1. TiRhPt2 (#123): r²SCAN colour CIELAB (L*) 84, colour CIELAB (a*) 2, colour CIELAB (b*) -5, colour CIELAB (C*) 6
2. Pd3RhTe8 (#12): r2SCAN+rVV10 colour CIELAB (L*) 87, colour CIELAB (a*) -1, colour CIELAB (b*) 2, colour CIELAB (C*) 2
3. LaGeSi (#74): r²SCAN colour CIELAB (L*) 78, colour CIELAB (a*) 2, colour CIELAB (b*) 7, colour CIELAB (C*) 7
4. MoIr2 (Cmcm): r²SCAN colour CIELAB (L*) 83, colour CIELAB (a*) -1, colour CIELAB (b*) -1, colour CIELAB (C*) 1